Computed values

Within a dielectric-dependent hybrid with spin–orbit coupling, the β-Ga2O3/β-Al0.75In0.5Ga0.75O3 heterojunction, coherently strained to (−201)-oriented β-Ga2O3 is found to have a conduction band lineup (β-Al0.75In0.5Ga0.75O3 measured from β-Ga2O3) of 0.180 eV, a calculated energy gap of β-Ga2O3 of 5.05 eV and a calculated energy gap of β-Al0.75In0.5Ga0.75O3 of 4.97 eV.

Within r²SCAN+rVV10, a film of W5Si3(110) on Pt3Ge2(100) is found to have a work of separation W_sep of 4.30 J/m2, a smallest cross-interface atomic separation of 2.33 Å and a V_CPD of -0.393 eV.

the HgxZn1−xTe (x = 0.4375)/Hg0.375Cd0.625Se0.625Te0.375 heterojunction, coherently strained to (001)-oriented CdTe was studied in HSE06 with spin–orbit coupling, where its conduction band lineup (Hg0.375Cd0.625Se0.625Te0.375 measured from Hg0.4375Zn0.5625Te) equals -0.512 eV, its valence band lineup (Hg0.4375Zn0.5625Te measured from Hg0.375Cd0.625Se0.625Te0.375) equals 0.300 eV, its calculated energy gap of Hg0.4375Zn0.5625Te equals 0.604 eV and its calculated energy gap of Hg0.375Cd0.625Se0.625Te0.375 equals 0.393 eV.

Within a dielectric-dependent hybrid with spin–orbit coupling, the NaTaO3/LaAlxSc1−xO3 (x = 0.25) heterojunction, coherently strained to (001)-oriented LaAl0.25Sc0.75O3 is found to have a valence band lineup (NaTaO3 measured from LaAl0.25Sc0.75O3) of -0.0387 eV, a calculated energy gap of NaTaO3 of 4.07 eV and a calculated energy gap of LaAl0.25Sc0.75O3 of 6.28 eV.